Computed values

- KCaI2Br in Cmcm, no. 63: LDA (remark: doubtful: it includes the strain energy of another functional's geometry) mixing enthalpy with respect to Cmcm KCaBr3 and Cmcm KCaI3 -4.926 meV/atom